Computed values

Calculations on amorphous InGaZnO4 of low density (4.75 g/cm³) (defect-free, quenched sample 5) with LAK ΔSCF on r²SCAN geometries (remark: such values missed their lab check; a learned potential made the glass) yield a change in the mean O 1s − In 3d binding energy difference relative to crystalline In2O3 of 0.19 eV, a change in the average O 1s − Ga 2p binding energy difference relative to crystalline β-Ga2O3 of -0.10 eV and a change in the mean O 1s − Zn 2p binding energy difference relative to crystalline ZnO of -0.17 eV.